| formula | space group | functional | result |
|---|---|---|---|
| Hf2PtTe6 | P-3m1, No. 164 | DFT-LDA | computed bandgap energy 0.00 eV |
| Al3PNSb | P3m1, No. 156 | HSE | ΔEf -0.33 eV/atom |